According to LAK on r²SCAN geometries, an H atom (neighbours Zn at 1.68 Å (which has 3 O), In at 1.98 Å (6 O); nearest O at 2.41 and 2.74 Å) at an O vacancy with one H 4.1 Å away (charge 0; as H on metal; the missing O was bonded to 2 In, 1 Ga and 1 Zn; the metals nearest to the vacant site are In at 1.9 Å, In at 2.1 Å, Zn at 2.2 Å, Ga at 3.3 Å and Ga at 3.4 Å) in amorphous InGaZnO4 (remark: a learned potential made the glass; it may ionize in a larger cell; this form is never the stable one in HSE06) has a net s spin on the atom (in its PAW sphere) of 0.003 electrons.
According to HSE06-D3//r²SCAN+rVV10, SiH2(NHtBu)2 adsorbed on bare GaN(10-10) (molecular adsorbate, areal density 0.55 nm⁻²) (remark: not checked against measurements; partly dissociated, with a bond stretched by over 18%) has an adsorption energy (negative if bound) of -4.12 eV.
According to HSE06-D3(BJ)//r²SCAN+rVV10, the reaction O-VCl3* + NH3 → O-VCl2(NH2)* + HCl (co-reactant's ligand exchange; following O-H* + VCl4 → O-VCl3* + HCl; the grafted V is bonded to one O and one OH of the surface) on hydroxylated α-cristobalite SiO2(101) with 4.9 single silanols per nm² (A = 1.63 nm² per surface cell) (remark: not checked against measurements) has an adsorption energy before reaction (negative if bound) of -1.37 eV, a reaction energy (from the separated reactants to the separated products) of 0.49 eV, a reaction energy (from the separated reactants to the separated products, at the best site found) of 0.28 eV, a reaction energy (from the separated reactants to the adsorbed products, before desorption) of 0.23 eV and a desorption energy of the gaseous product of 0.26 eV.
At the r²SCAN+rVV10 level, a shorted capacitor of polar (Pca21) Hf0.5Zr0.5O2 (001) between Ti-ended TiN(111) electrodes (8 cation planes thick, ordered alloy, rock-salt TiN strained to fit the film, abrupt single-domain model, polarization counted from cubic fluorite, with Ta in place of the metal of the electrode's first plane at its top interface, polarized away from the top interface) (remark: not checked against measurements; the film became distorted at an interface) shows an out-of-plane polarization in the film's middle as a share of the bulk's of 89 %.